compound & space group & system & theory & remark & result \\
\hline
cubic Al$_4$Sb$_3$As & P-43m, cubic & Ge$_{\mathrm{As}}$ defect, chemically ordered alloy & r2SCAN+rVV10 with HSE06 band edges & this method missed its lab check & highest stable charge 0.00 e; lowest stable charge -1 e \\
gallium antimonide & - & Ag$_{\mathrm{Ga}}$ defect & hybrid DFT (HSE06) & a further charge may be stable & highest stable charge 0.00 e; lowest stable charge -2 e \\
monoclinic arsenic selenide & P2$_1$/c, monoclinic & Ge$_{\mathrm{Se}}$ defect, 4e site, 2-fold As coordination, ⟨d⟩ = 2.43 Å & hybrid DFT (HSE06) & a charge may not be stable; a further charge may be stable & highest stable charge 4 e \\
Al8SbAs7 & F-43m & interstitial Mo, an ordered alloy & r2SCAN with HSE06 band edges & a lower state may be missing; a further charge may be stable; a charge may not be stable & highest stable charge 2 e \\
tausonite (STO) & - & Ar$_{\mathrm{i}}$ defect & DD-RSH-CAM & the carriers may be the host's own; a lower state may be missing; this method missed its lab check & highest stable charge 2 e \\
MgAl2O4 spinel & Fd-3m & interstitial Zn & hybrid DFT (HSE06) & a lower state may be missing; a further charge may be stable; this method missed its lab check & highest stable charge 2 e \\
hexagonal molybdenum ditelluride & - & Fe$_{\mathrm{i}}$ defect & DD-RSH-CAM & a lower state may be missing; this method missed its lab check & highest stable charge 2 e; lowest stable charge -1 e \\
rhombohedral BTO & - & Ru$_{\mathrm{Ti}}$ defect & r2SCAN with HSE06 band edges & - & highest stable charge 4 e; lowest stable charge -2 e \\
tetragonal InAlP$_2$ & P-4m2, tetragonal & Au$_{\mathrm{In}}$ defect & hybrid DFT (HSE06) & - & highest stable charge 1 e; lowest stable charge -2 e \\
cubic In$_4$AsP$_3$ & P-43m, cubic & Ni$_{\mathrm{i}}$ defect, chemically ordered alloy & r2SCAN+rVV10 with HSE06 band edges & a lower state may be missing & highest stable charge 1 e; lowest stable charge 0.00 e \\
zircon (ZrSiO$_4$) & - & Cu$_{\mathrm{Si}}$ defect & r2SCAN with HSE06 band edges & this method missed its lab check & highest stable charge 1 e; lowest stable charge -3 e \\
alpha-tellurium dioxide & - & K$_{\mathrm{Te}}$ defect & hybrid DFT (HSE06) & - & highest stable charge 1 e; lowest stable charge -3 e \\
triclinic Ge$_4$SeS$_3$ & P-1, triclinic & W$_{\mathrm{Ge}}$ defect, ordered compound, not a random alloy, Wyckoff site 2i, 3 × S at d$_{avg}$ = 2.44 Å & hybrid DFT (HSE06) & - & highest stable charge 1 e; lowest stable charge -2 e \\
rutile titania & P4$_2$/mnm, tetragonal & Cl$_{\mathrm{i}}$ defect & r2SCAN with HSE06 band edges & a lower state may be missing; a further charge may be stable; the guest may have taken a host atom's site & highest stable charge 5 e \\
InAl3As4 & P-43m & B on As's site, an ordered alloy & hybrid DFT (HSE06) & - & highest stable charge 0.00 e; lowest stable charge -2 e \\
zinc-blende boron phosphide & - & Pt$_{\mathrm{i}}$ defect & hybrid DFT (HSE06) & a lower state may be missing; a further charge may be stable; a charge may not be stable; this method missed its lab check & highest stable charge 2 e \\